First-principles data

At the PBE0-D3(BJ)/SMD//B3LYP-D4 level, Si-H scission by F⁻(aq) (SiGe model cluster: SiH$_{2}$(GeH$_{3}$)-H) (3 added explicit waters, c(etchant) = 1 mol/L, along the associative path) (remark: this method missed its lab check) shows a ΔG‡ at 25 °C (maximum rise in G from the reactants or any prior minimum) of 108.7 kJ/mol and a log10 of the Eyring rate constant per bond (s⁻¹) at 25 °C and 1 M etchant of -6.2.
At the ωB97M-V/SMD//B3LYP-D4 level, rupture of the Si–O bond of Si(OSiH$_{3}$)(OH)$_{2}$-OSiH$_{3}$ (a molecular model of SiO$_{2}$) by F⁻-assisted water attack in aqueous medium (3 added explicit waters, c(etchant) = 1 mol/L, along the associative path) (remark: this method missed its lab check) shows a ΔG‡ at 25 °C (maximum rise in G from the reactants or any prior minimum) of 68.7 kJ/mol, a log10 of the Eyring rate constant per bond (s⁻¹) at 25 °C and 1 M etchant of 0.8 and a common logarithm of the per-bond second-order rate constant k$_{2}$ in L mol⁻¹ s⁻¹ (Eyring theory, 25 °C, infinite dilution) of 0.8.